Calculated properties

Task: estimate the harmonic transition-state theory on r2SCAN+rVV10//rev-vdW-DF2 result for the dissociation of adsorbed Al(C2H5)(CH3) into adsorbed Al(CH3) and C2H5 on the Al-terminated Al3Ta(110) surface (remark: the same calculation in rev-vdW-DF2 missed its lab check on barriers).
Answer: log₁₀ of the forward rate constant kf (s⁻¹) at 200 °C 10.5, log₁₀ of the forward rate constant kf (s⁻¹) at 300 °C 11.2, log₁₀ of the forward rate constant kf (s⁻¹) at 400 °C 11.6 and log10 of the reverse rate coefficient in s⁻¹ per surface site at 300 °C, for unit coverages of the reacting species 13.1